Simulation summary

GGA-PBEsol run on CsAcTe₂ (space group R3̄m, #166), (112̄0) surface plane, 4.8 Å slab finished: conduction band minimum below the vacuum level = 2.41 eV